DFT results

[r2SCAN] ordered ZnTe0.25Se0.75(110) surface (I-42m): surface energy = 0.4 J/m2
[r2SCAN] Sc4OsPt3 (Im-3m), (111) surface: surface energy = 1.9 J/m2
[r2SCAN+rVV10] NiIn4Sn4(130) surface (Cmmm), no spin (remark: perhaps lowered by a distortion): surface energy = 0.5 J/m2
[r2SCAN] Hf6NiSb2(11-21) surface (P-62m), no spin: surface energy = 1.8 J/m2
[r2SCAN] CaNi3(10-10) surface (R-3m): surface energy = 1.5 J/m2
[r2SCAN] ZrW7(110) surface (Im-3m): surface energy = 3.1 J/m2
[r2SCAN] senarmontite (Sb2O3), (110) facet: surface energy = 0.1 J/m2
[r2SCAN] Hf2TcIr (Fm-3m), (211) surface: surface energy = 2.8 J/m2
[r2SCAN] BaLaGaO4(103) surface (P2_12_12_1): surface energy = 1.1 J/m2
[r2SCAN+rVV10] CsBeF3(001) surface (Pnma): surface energy = 0.2 J/m2
[r2SCAN+rVV10] Ag2ZnSiTe4(102) surface (I-42m): surface energy = 0.4 J/m2
[r2SCAN+rVV10] ZnZrNb2O8(11-1) surface (P2): surface energy = 1.3 J/m2